Calculated properties

compound & system & method & remark & ¹¹⁵In C_Q [MHz] & EFG tensor asymmetry \\
\hline
low-density non-crystalline InGaZnO$_{4}$ (mass density 4.75 g/cm³) & In atom (bonded to 5 O at 2.08 to 2.25 Å), defect-free, quenched sample 4 & DFT-r2SCAN & such values missed their lab check, which had only other elements; a learned potential made the glass & -180 & 0.54 \\